r2SCAN+rVV10 predicts that the (10-10) surface of trigonal Mn2AlO6 in P-31m, no. 162 (film thickness 16.3 Å) has a workfunction of 6.39 eV.
rVV10 gives an isolated sheet of monoclinic Sb6Se2Te7 in Cm, no. 8 (1-layer slab) a cleavage energy E_cl of 0.43 J/m2.
HSE06 hybrid DFT predicts that a C-on-N substitution in tetragonal Sc4Ge2N in I4/mmm, no. 139 (substitution level 1/5) has an energy of substitution of 1.96 eV.
r2SCAN+D3(BJ) gives a neutral In vacancy (site 4 of 4) in In4Se3S in R3m (32-atom cell, from the pure elements) an E_f of 2.79 eV.
r2SCAN meta-GGA predicts that a neutral B monovacancy in triclinic La5B2N4O2 in P-1, no. 2 (26-atom host supercell, chemical potentials taken from the elemental phases) has an E_f of 3.03 eV.
HSE06 hybrid DFT predicts that orthorhombic HfTiPd4 in Cmmm, no. 65 (remark: doubtful: it includes the strain energy of another functional's geometry) has a ΔE_f of -0.87 eV/atom.
r2SCAN meta-GGA gives a (110) film of ScSbSe (about 11 Å thick (on the ordered crystal's own axes), with In for the outermost Sc) a workfunction of 3.74 eV.
SevenNet-0 (machine-learned potential) predicts that tetragonal LaIrGe2Si in I4mm, no. 107 (remark: without LO-TO splitting) has a highest optical phonon frequency at Γ of 360 cm-1.
DFT-LDA predicts that tetragonal Mg2Zr2Zn in I4/mmm, no. 139 (remark: doubtful: it includes the strain energy of another functional's geometry) has a ΔE_f of -0.10 eV/atom.
r2SCAN meta-GGA gives the (11-20) surface of trigonal LiTl2GaF6 in P-3m1, no. 164 (film thickness 8.8 Å) a VBM depth below vacuum of 7.47 eV.
EV93 gives a neutral Sc interstitial in trigonal Sc3ZnAl3Ge2 in P31m, no. 157 (27-atom simulation cell) an electronic density of states near the Fermi level (within about 0.4 eV) of 0.527 states/eV per atom.
HSEsol predicts that Ge3Si in P21/m has a calculated direct gap E_g,dir of 0.744 eV.
r2SCAN+rVV10 gives a B-on-Si substitution in monoclinic Na2In2SiS6 in Cc, no. 9 (substitution level 1/4) a calculated HOMO-LUMO gap of 1.014 eV.
HISS gives cubic Ir16Al15Co in Fm-3m, no. 225 an electronic density of states near the Fermi level (within about 0.4 eV) of 0.085 states/eV per atom, a spin polarization near E_F of 13.62 % and a largest local spin magnetic moment μ_spin of 2.444 μB.
DFT-LDA predicts that rhombohedral Cs4BeAs2 in R-3m, no. 166 has a calculated VBM–CBM gap of 0.94 eV.
HSE06 hybrid DFT predicts that a neutral O monovacancy (next to 2 Ti) in cubic Sr4TaTi3O12 in Im-3m, no. 229 (40-atom host supercell, chemical potentials taken from the elemental phases) (remark: doubtful: it includes the strain energy of another functional's geometry) has an E_f of 6.31 eV.
vdW-DF-C09 predicts that a neutral Te monovacancy in monoclinic Pb4S2SeTe in Pm, no. 6 (32-atom host supercell, chemical potentials taken from the elemental phases) (remark: doubtful: it includes the strain energy of another functional's geometry) has an E_f of 1.69 eV.
optB86b-vdW predicts that the (010) surface of PtSn4-type IrSn4 (film thickness 23.0 Å) (remark: doubtful) has an electronic density of states near the Fermi level (within about 0.2 eV) of 0.352 states/eV per atom.
r2SCAN+SOC gives the (101) surface of tetragonal La2Sb in P4/nmm, no. 129 (film thickness 16.4 Å) an electronic density of states near the Fermi level (within about 0.2 eV) of 1.185 states/eV per atom.
GGA-PBEsol gives the (11-20) surface of rhombohedral LaYBiTe in R3m, no. 160 (film thickness 9.0 Å) a γ_surf of 0.90 J/m2.
r2SCAN+D3(BJ) gives Mg substituting for Bi (site 2 of 2) in Pd3Bi in Pmma (1 in 8) an energy of substitution of -0.93 eV.
r2SCAN+SOC gives a Sn-on-Ga substitution in tetragonal Ir3Ga2Al in P4/mmm, no. 123 (substitution level 1/8) (remark: doubtful: the average over energy may be far from the value at the Fermi level itself, and can even change the other way) an electronic density of states near the Fermi level (within about 0.4 eV) of 0.260 states/eV per atom.
PET-MAD-S 1.6 (machine-learned potential) gives a Hf-on-Ti substitution in ThMn12-type Be12Ti (substitution level 1/4) an energy of substitution of -0.14 eV.
r2SCAN meta-GGA gives the (100) surface of Cu2Ge3O8 in C2/m (4.8 Å film) (remark: not the ground state) a largest local spin magnetic moment μ_spin of 0.653 μB.
GGA-PBEsol gives monoclinic Tl2ReCl2Br4 in C2/m, no. 12 (remark: not the ground state; without LO-TO splitting) a highest optical phonon frequency at Γ of 317 cm-1.
r2SCAN meta-GGA gives the (001) surface of orthorhombic In2HfO5 in Cmcm, no. 63 (film thickness 10.7 Å) an E_vac − E_CBM of 3.74 eV.
HSE06 hybrid DFT predicts that an Al-on-Mg substitution in tetragonal Mg2WPd9 in P4/mmm, no. 123 (substitution level 1/8) has an energy of substitution of -0.72 eV.
HISS predicts that tetragonal YGa5Al in P4/mmm, no. 123 has an electronic density of states near the Fermi level (within about 0.4 eV) of 0.315 states/eV per atom.
GGA-PBEsol predicts that orthorhombic LaY2IrO7 in Cmcm, no. 63 has a volume per atom of 13.1 Å³/atom.
HSE06 hybrid DFT predicts that a vanadium-on-Mo substitution (next to 4 S and 2 Te) in a sheet of Mo2S3Te (substitution level 1/12) (remark: doubtful) has an E_vac − E_CBM of 5.82 eV.
r2SCAN+D3(BJ) predicts that a neutral Sb vacancy (site 1 of 2) in In2AsSb in P1 (32-atom cell, from the pure elements) (remark: doubtful: it includes the strain energy of another functional's geometry) has an E_f of 2.70 eV.
EAM (force field) predicts that the (110) surface of tetragonal Fe3Co3Pt2Ni2 in P4mm, no. 99 (film thickness 5.9 Å) has a γ_surf of 2.06 J/m2.